## Ge7Si (Cmm2), -1% biaxial strain in the (001) plane
MS2 results
energy relative to the unstrained cell: 2.687 meV/atom
mean in-plane stress, positive in tension: -1.898 GPa